| crystal | symmetry | functional | result |
|---|---|---|---|
| rhombohedral Hf2IrAl3 | R-3m | DFT (r2SCAN) | mean atomic volume 17 Å³ per atom |
| orthorhombic TlIn3Te3 | Pnnm | r²SCAN+rVV10 | modulus of rigidity 17 GPa; Young's modulus 44 GPa |
| tetragonal ReOsGaGe2 | I4mm | r²SCAN+rVV10 | mean atomic volume 14 Å³ per atom |
| orthorhombic Rb2NaSbSe2S2 | Fmm2 | r²SCAN+rVV10 | magnetic moment 0.0 μB per atom |